Calculated properties

## CsC5 (C2/c), (10-1) surface, another cut
r²SCAN+rVV10 results
E_surf: 0.53 J/m2

## Hg3ZnF4 (No. 14)
r²SCAN+rVV10 results
computed band gap: 1.25 eV

## LuNi4Sn (F-43m), interstitial C
DFT-r2SCAN results
interstitial carbon binding energy: -1.20 eV
volume change on inserting one C atom: 14.6 Å3
change in total cell magnetisation on addition of one carbon atom: 1.46 μ_B

## RbAlTe2 (No. 140)
r²SCAN+rVV10 results
enthalpy of formation: -0.96 eV atom⁻¹

## Na5WSbS8 (No. 81)
DFT-HSE06 results
computed band gap: 2.76 eV

## (011) Sc2VO5 surface (No. 1)
r²SCAN+U results
ΔE_H* (anion site): -0.88 eV

## Ca3MgTeSe3 (P4/mmm)
HSE06 with spin-orbit coupling results
computed band gap: 2.22 eV

## Mn3Rh4Pd2In2Sn (Pmmn)
DFT-r2SCAN results
net magnetization: 1.16 μ_B/atom

## (100) ZnTaSbO6 surface (No. 102)
DFT-r2SCAN results
E_surf: 1.21 J/m2

## Nb15VMn15Be (R3m)
DFT-r2SCAN results
mean atomic volume: 14.0 Å^3/atom

## Zn7Ni11AlCmO32 (Cm)
r²SCAN+U results
calculated density: 6.07 g/cc
energy relative to competing phases: 106 meV per atom

## Ba2HgSe2 (No. 132)
r²SCAN+rVV10 results
calculated density: 5.98 g/cc
energy relative to competing phases: 119 meV per atom
energy of cohesion: 3.92 eV atom⁻¹